* La12CoNi6 (space group Im-3): DFT (r2SCAN) ΔHf -0.15 eV atom⁻¹
* Ir2O3 (space group Ia-3): DFT (r2SCAN) ΔHf -0.36 eV atom⁻¹
* ScVAsSe2 (space group P1): r2SCAN+rVV10 ΔHf -1.27 eV atom⁻¹
* Na4SiTe4 (space group P-43m): SCAN ΔHf -0.70 eV atom⁻¹
* Ti4CO2 (space group Pmmm), no spin: r2SCAN+rVV10 ΔHf -1.96 eV atom⁻¹
* W2O5 (space group P2/m): r2SCAN+U ΔHf -2.08 eV atom⁻¹; vs experiment: W2O5 (phase not stated): formation enthalpy -337.9 kcal/mol (298 K)
* Y2CoSe2F4 (space group R3m): r2SCAN+rVV10 ΔHf -3.07 eV atom⁻¹
* BiFeInTe4 (space group Pc): r2SCAN+rVV10 ΔHf -0.25 eV atom⁻¹
* Ti4MoNi3 (space group P4/mmm): DFT (r2SCAN) ΔHf -0.29 eV atom⁻¹
* Zn4CO (space group P1): DFT (r2SCAN) ΔHf -0.46 eV atom⁻¹
* AgGeSiTe4 (space group P2/c), no spin: r2SCAN+rVV10 ΔHf -0.06 eV atom⁻¹
* Cu15Ga2Sb3 (space group P3), no spin: r2SCAN+rVV10 ΔHf 0.06 eV atom⁻¹
* Fe3O4 (space group R-3): hybrid DFT (HSE06) ΔHf -1.70 eV atom⁻¹; vs experiment: Fe3O4 (magnetite, α, Fd-3m): formation enthalpy -1118.4 kJ/mol (298 K)
* FeSnAs (space group Pmn2_1): r2SCAN+rVV10 ΔHf 0.04 eV atom⁻¹
* Mg5O3 (space group R-3m): DFT (r2SCAN) ΔHf -2.09 eV atom⁻¹
* FeS (space group P321): DFT (r2SCAN) ΔHf -0.49 eV atom⁻¹; vs experiment: FeS (troilite, P-62c): formation enthalpy -100 kJ/mol (298.15 K)